First-principles data

## CaZn2O3 (space group C2)
GGA-PBEsol results
mean distance from the Ca site to its 4 nearest neighbours: 2.219 Å